Simulation summary

Crystal, Symmetry, experiment, Functional, Remark, Net magnetic moment [μB/atom]
Ca4Ge3Si, Pm, -, r2SCAN, -, 0.00
PbCd7Te8, F-43m, -, r2SCAN+rVV10, -, 0.00
ZrCuSiAs-type SmMnAsO, P4/nmm, -, r2SCAN, 4f moments left out, 0.00
VW4B3, Cmcm, -, r2SCAN, -, 0.00
Mg2Ir2Si, Immm, -, PBEsol, -, 0.00
Mg2Ru2Si, C2/c, -, r2SCAN, -, 0.00
gamma′-trinickel aluminide, -, saturation moment per atom 0.0563 μB (magnetization measurement), r2SCAN, -, 0.23
In4BrF3, P1, -, r2SCAN+rVV10, -, 0.00